DFT results

At the ωB97M-V//r²SCAN+rVV10 with a CCSD(T) cluster correction level, the etch step (*O)SiF3 + HCl(g) → *OH + SiClF3(g) (HCl breaking the last Si-O back bond; once the site has reacted with 2 HF) on amorphous SiO2 with 4.1 OH per nm² (at a site where one Si atom starts bonded to F at 1.57, F at 1.57, F at 1.57, O at 1.59 Å, 1.45 nm² cell) (remark: not checked against measurements; one patch of a glass that a learned potential made; one site of one small amorphous model; the surface is metastable, as it has a lower form) shows an adsorption energy before reaction (negative if bound) of -0.48 eV, a reaction energy (from the separated reactants to the separated products) of 0.75 eV and a reaction energy (from the separated reactants to the adsorbed products, before desorption) of 0.41 eV. According to rev-vdW-DF2//r²SCAN+rVV10, the etch step (*Si)GeHCl2 + HCl(g) → *SiH + GeHCl3(g) (HCl breaking the last Ge-Si back bond) on Si(111) surface with each topmost Si atom bonded to one H atom (1.15 nm² supercell) (remark: not checked against measurements) has an adsorption energy before reaction (negative if bound) of -0.25 eV, a reaction energy (from the separated reactants to the separated products) of 0.04 eV, a reaction energy (from the separated reactants to the adsorbed products, before desorption) of -0.25 eV and a desorption energy of the gaseous product of 0.29 eV.